DFT results

We ran r2SCAN+rVV10 on the (10-10) surface of CoNiGe in P-62m (17.1 Å film) (remark: doubtful: it includes the strain energy of another functional's geometry) and found that its specific surface energy is 1.63 J/m^2.
We ran r2SCAN+D3(BJ) on a (010) slab of magnesium orthosilicate (Mg₂SiO₄) in Fddd, #70 (d_slab = 11.6 Å) and found that its specific surface energy is 1.22 J/m^2.
We ran HISS+SOC on IrNiScTi (110) in F-43m, #216 (d_slab = 10.9 Å) (remark: doubtful: it includes the strain energy of another functional's geometry) and found that its specific surface energy is 1.62 J/m^2.
We ran r2SCAN meta-GGA on BaCaSb (100) in P4/nmm, #129 (d_slab = 12.3 Å) and found that its specific surface energy is 0.44 J/m^2.
We ran r2SCAN meta-GGA on HfN₂OZr (100) in I4mm, #107 (d_slab = 6.0 Å) and found that its specific surface energy is 1.23 J/m^2.
We ran DFT (PBEsol) on the (110) surface of RhAl4Ge in I41/amd (8.4 Å film) and found that its specific surface energy is 1.31 J/m^2.
We ran HSE06 hybrid DFT on CrO₄Sc (110) in I4₁/amd, #141 (d_slab = 9.5 Å) (remark: doubtful: it includes the strain energy of another functional's geometry) and found that its specific surface energy is 0.68 J/m^2.
When AgAsLa₂ (001) in Cmcm, #63 (d_slab = 8.8 Å) is calculated with r2SCAN meta-GGA, the specific surface energy is 0.59 J/m^2.
We ran DFT (PBEsol) on CoGa₂ (001) in Cmcm, #63 (d_slab = 6.9 Å) and found that its specific surface energy is 1.52 J/m^2.
We ran rev-vdW-DF2 on AgCuO₂ (010) in P2₁/c, #14 (d_slab = 6.5 Å) (remark: doubtful: it includes the strain energy of another functional's geometry) and found that its specific surface energy is 1.37 J/m^2.
When CsGaHg₂Te₄ (001) in I222, #23 (d_slab = 14.1 Å) is calculated with r2SCAN+D4+SOC (remark: doubtful: it includes the strain energy of another functional's geometry), the specific surface energy is 0.18 J/m^2.
When HgS₃Te₂Zn₄ (010) in Cm, #8 (d_slab = 4.1 Å) is calculated with DFT (PBEsol), the specific surface energy is 0.25 J/m^2.
We ran r2SCAN+SOC on LaPdSn₂ (001) in Cmcm, #63 (d_slab = 9.3 Å) (remark: doubtful: it includes the strain energy of another functional's geometry) and found that its specific surface energy is 0.83 J/m^2.
When CoFeSi₂Sr (100) in I-4m2, #119 (d_slab = 5.9 Å) is calculated with DFT (PBEsol), the specific surface energy is 1.79 J/m^2.
We ran r2SCAN meta-GGA on Cu₃NiPt₂ (100) in C2/m, #12 (d_slab = 15.6 Å) and found that its specific surface energy is 2.08 J/m^2.
When Ag₂Cu₇ (110) in I4/mmm, #139 (d_slab = 5.8 Å) is calculated with MEAM (force field), the specific surface energy is 1.17 J/m^2.